DFT results

## missing O atom with 2 H atoms added, near the boundary of amorphous SiO₂ on amorphous InGaZnO₄, 6.3 Å into the a-InGaZnO₄ from interface 2
TASK results
remark: one site in one model; shallow levels aren't counted; the passivant doesn't stay bonded at the defect; includes a wider rearrangement of the stack; its depth differs with its charge
stable charge with the Fermi level at the VBM of amorphous InGaZnO4: 4 e
stable charge with the Fermi level at the CBM of amorphous InGaZnO4: 2 e